First-principles data

Q: What does DFT-HSE06 give for HgBa2Se2 in P42/mcm?
A: The computed smallest direct band-gap energy Eg,dir is 1.75 eV and the computed electronic band gap Eg with SOC included is 1.56 eV.

Task: estimate the r2SCAN+rVV10 result for sulvanite-type copper tantalum selenide.
Answer: computed smallest direct band-gap energy Eg,dir 2.17 eV

Task: estimate the DFT-HSE06 result for Sn2BaP2 in R-3m.
Answer: computed smallest direct band-gap energy Eg,dir 0.19 eV and computed electronic band gap Eg with SOC included 0.15 eV

Task: estimate the DFT-PBEsol result for CaY2O4 in Cmcm.
Answer: computed smallest direct band-gap energy Eg,dir 3.21 eV